{"compound": "TiW7", "space_group": "P4/mmm", "method": "PBEsol + SOC", "superconducting temperature at other mu star (0.10) [K]": 0.00, "superconducting temperature at other mu star (0.16) [K]": 0.00}
{"compound": "Ba3BN3", "space_group": "P4/mmm", "system": "n-type carriers", "method": "r2SCAN + SOC", "remark": "The undoped crystal's own electrons and holes change the coefficient by 10 μV/K or more up to 10¹⁸ per cm³ at 900 K, and the second set's often at heavier doping and lower temperature too. Those values hang on the gap, and on giving electrons and holes the same relaxation time. r2SCAN usually makes a gap too narrow. HSE06 gives these bands a gap of 1.31 eV", "Seebeck coefficient at 600 K (doping 1e+18 per cm³) [μV/K]": -502, "Seebeck coefficient at 600 K (doping 1e+19 per cm³) [μV/K]": -309, "Seebeck coefficient at 600 K (doping 1e+20 per cm³) [μV/K]": -136, "Seebeck coefficient at 600 K (doping 1e+21 per cm³) [μV/K]": -77}
{"compound": "Ba2MnTiO6", "space_group": "R-3m", "method": "r2SCAN+U", "rms displacement at 298 K (O, c) [Å]": 0.077, "rms displacement at 298 K (O, perpendicular to c) [Å]": 0.078}
{"compound": "Ag2BeSiTe4", "space_group": "I-4", "method": "r2SCAN+rVV10 and r2SCAN", "remark": "signs depend on the cell's orientation", "piezoelectric strain coefficient (d14) [pC/N]": 5.8, "piezoelectric strain coefficient (d15) [pC/N]": -0.2, "piezoelectric strain coefficient (d31) [pC/N]": -0.7, "piezoelectric strain coefficient (d36) [pC/N]": -2.4}
{"compound": "NaCuTe", "space_group": "P4/nmm", "method": "r2SCAN + SOC", "undoped carriers of each sign (600 K) [per cm³]": 4.3e+14, "undoped carriers of each sign (900 K) [per cm³]": 3.3e+16}
{"compound": "Sr4PbO5", "space_group": "I4", "method": "DFT-r2SCAN", "rms displacement along one axis at 0 K (Sr) [Å]": 0.040, "rms displacement along one axis at 0 K (Pb) [Å]": 0.038, "rms displacement along one axis at 0 K (O) [Å]": 0.064}
{"compound": "SrZnZr2N4", "space_group": "Cmcm", "method": "DFT-r2SCAN", "isochoric specific heat at 298 K [J/(g K)]": 0.406}
{"compound": "La2ScInO6", "space_group": "P2_1/c", "system": "n-type carriers", "method": "r2SCAN + SOC", "highest power factor over relaxation time (300 K) [×10¹⁰ W/(m K² s)]": 9.1, "highest power factor over relaxation time (600 K) [×10¹⁰ W/(m K² s)]": 13, "highest power factor over relaxation time (900 K) [×10¹⁰ W/(m K² s)]": 13}
{"compound": "LiMgAuSn", "space_group": "F-43m", "system": "p-type carriers", "method": "r2SCAN + SOC", "remark": "The undoped crystal's own electrons and holes change the coefficient by 10 μV/K or more up to 10²⁰ per cm³ at 300 K, up to 10²¹ at 600 K and up to 10²¹ at 900 K, and the second set's often at heavier doping and lower temperature too. Those values, of which some even have their sign reversed, hang on the overlap, and on giving electrons and holes the same relaxation time. r2SCAN can close a real gap. HSE06 gives these bands no gap", "Seebeck coefficient at 900 K (doping 1e+18 per cm³) [μV/K]": -2, "Seebeck coefficient at 900 K (doping 1e+19 per cm³) [μV/K]": -2, "Seebeck coefficient at 900 K (doping 1e+20 per cm³) [μV/K]": -2, "Seebeck coefficient at 900 K (doping 1e+21 per cm³) [μV/K]": 6}
{"compound": "Mg2GaSbN4", "space_group": "Pmn21", "system": "holes", "method": "r2SCAN + SOC", "Seebeck coefficient at 900 K (doping 1e+18 per cm³) [μV/K]": 814, "Seebeck coefficient at 900 K (doping 1e+19 per cm³) [μV/K]": 616, "Seebeck coefficient at 900 K (doping 1e+20 per cm³) [μV/K]": 418, "Seebeck coefficient at 900 K (doping 1e+21 per cm³) [μV/K]": 226}
{"compound": "BaS3", "space_group": "P-42_1m", "method": "r2SCAN+rVV10 and r2SCAN", "remark": "signs depend on the cell's orientation", "piezoelectric stress coefficient (e14) [C/m²]": -0.24, "piezoelectric stress coefficient (e36) [C/m²]": -0.37}
{"compound": "K2NbCl6", "space_group": "P4/mnc", "method": "PBEsol+U", "remark": "has imaginary modes", "static dielectric constant": 9.4}